* Cr2Lu2C3 in C2/m: r2SCAN-L (remark: doubtful: the average over energy may be far from the value at the Fermi level itself, and can even change the other way) DOS within ~0.2 eV of EF 0.600 states/eV per atom
* Al2CuRuCo in P4mm, +1.8% shear, axes [001] and [100]: HSE06 hybrid DFT DOS within ~0.2 eV of EF 0.483 states/eV per atom
* Heusler FeCo2Ge in Fm-3m: PBEsol+SOC DOS within ~0.2 eV of EF 1.140 states/eV per atom, highest spin magnetic moment among all atomic sites 2.762 μ_B, maximum absolute site-resolved orbital moment m_orb 0.071 μ_B
* Ti2CrSi6 in C222: TPSS DOS within ~0.2 eV of EF 0.354 states/eV per atom